Computed values

substitutional In_Si near the interface of Si4O5N2 with an Si(001) substrate, 3.4 Å deep in Si, measured from interface 1 by TASK (remark: one site in one model; shallow levels aren't counted) → stable charge q for EV ≤ EF ≤ EC of Si -1 e
V_N–O complex near the Si(001)/Si3N4 interface, distance from interface 1 into the amorphous Si3N4: 0.3 Å by HSE06 hybrid DFT (remark: one site in one model; shallow levels aren't counted; the defect moves or rebonds away from this site; includes a wider rearrangement of the stack; its depth differs with its charge) → stable charge q for EV ≤ EF ≤ EC of Si 1 e
Si dangling bond (backed by two O and one Si) with added Cl near the interface of SiO2 on Si(001) (model 2), distance from interface 1 into the amorphous SiO2: 0.9 Å by r2SCAN meta-GGA (remark: one site in one model; shallow levels aren't counted; a lower structure may be missing) → stable charge q for EV ≤ EF ≤ EC of Si 0.00 e
near-interface Si vacancy bearing 4 H atoms in the Si2N2O/Si(001) stack, 3.5 Å deep in Si, measured from interface 1 by r2SCAN meta-GGA (remark: one site in one model; shallow levels aren't counted) → stable charge q for EV ≤ EF ≤ EC of Si 0.00 e